Computed values

[LDA] chalcopyrite AgGaS2 [I-42d], (110) slab, 6.0 Å thick: EA = 4.6 eV